Computed values

crystal & space group & system & functional & calculated target G0W0 bandgap for the scissors-shifted spectrum [eV] & experiment \\
\hline
MgO & Fm-3m & gap: G0W0, wavelength: 589, thickness: 500 & G0W0@r2SCAN & 8.12 & band gap = 7.7 eV (rock salt) \\